Formula	Space group	Case	Method	Remark	Result
Ba3NiO4	R-3c, no. 167	-	r2SCAN	-	crystal density 6.02 g/cm3; energy above the convex hull of competing phases 38 meV per atom; energy of cohesion 5.12 eV per atom
In3AlP4	P-43m	(331) surface	r2SCAN	may be polar	surface energy σ 0.99 J/m^2
Mg2HgCdS4	I-42m, no. 121	-	r2SCAN's bands fitted to HSE06's (with spin-orbit coupling)	-	band gap used in the calculation (HSE06 with spin-orbit coupling) 2.58 eV
MnPdO4	P21/c	-	r2SCAN	-	elastic shear modulus 117 GPa; E 298 GPa